Simulation summary

When GaAlAu₂Ba (Pmm2, No. 25) (1:1 superlattice) is calculated with DFT (r2SCAN) (remark: doubtful), the imaginary refractive index (589 nm) is 3.971.
We ran DFT (PBEsol) on SnZr₃ (P6₃/mmc, No. 194) (remark: doubtful: two programs disagree under PBEsol) and found that its imaginary refractive index (589 nm) is 3.235.
We ran DFT (PBEsol) on W6SnPb (Pm-3) (1 + 1 superlattice) (remark: doubtful: two programs disagree under PBEsol) and found that its imaginary refractive index (589 nm) is 3.127.
When CuCo₄Nb (F-43m, No. 216) is calculated with DFT (PBEsol) (remark: doubtful: two programs disagree under PBEsol), the imaginary refractive index (589 nm) is 4.109 and the imaginary refractive index (193 nm) is 2.314.
We ran DFT (PBEsol) on GaInCr₈ (P4/n, No. 85) (2:2 superlattice) (remark: doubtful: two programs disagree under PBEsol) and found that its imaginary refractive index (589 nm) is 4.292.